Formula  System  Functional  Remark  ΔE$_{seg}$ for the most stable segregation site, bulk Mo substitutional reference (negative = attractive) [eV]
Hf at the [1$\bar{1}$0] Σ11 (332) symmetric tilt grain boundary in bcc Mo  one solute atom per 0.93 nm²  PBEsol  the same calculation in r2SCAN missed its lab check  -0.57